Formula; Functional; Distance to the nearest W atom (at its lowest site) [Å]; Height above the clean surface's outermost atom (at its lowest site) [Å]; Bader charge (at its lowest site) [e]; Magnitude of its Hirshfeld spin moment (at its lowest site) [μB]
Os adatom on W(110); r²SCAN+rVV10; 2.40; 1.78; -0.82; 0.00